First-principles data

| Formula | System | Method | Remark | W 4f7/2 binding energy (referenced to the Fermi level, calibrated to one measured line) [eV] | W 4f7/2 CLS relative to the substrate component [eV] |
|---|---|---|---|---|---|
| bare W(110) surface | surface W atom (bonded to 2 H and 10 W, and to S of the adsorbate; 0.1 Å above the adsorbate-free surface's top heavy atom) beside reacted H2S (split into S (on W) and 2 × H (on W)), coverage 0.88 per nm² | PBEsol ΔSCF on r2SCAN+rVV10 geometries | its lab check passed, but had no case like this; other products may be lower | 31.47 | 0.08 |